[PET-MAD-S 1.6 (machine-learned potential)] NbMoGe2Si2 (Pm): formation energy per atom = -0.3 eV per atom
[optB88-vdW] In (I4/mmm), (001) surface, 9.1 Å film (remark: doubtful): D(E) averaged from about 0.2 eV below to about 0.2 eV above EF = 0.635 states/eV per atom